First-principles data

We ran r2SCAN on r2SCAN+rVV10 geometries on a polar o-phase (Pca21) HfO2 (101) film with 8 layers of metal ions and vacuum on both sides (polar axis c, with 2 × (F⁻ added on the positive face and O replaced by F on the negative face) per 36 Å² cell) (remark: not checked against measurements) and found that its bulk energy of the parent phase with respect to monoclinic P21/c bulk is 61.7 meV per cation.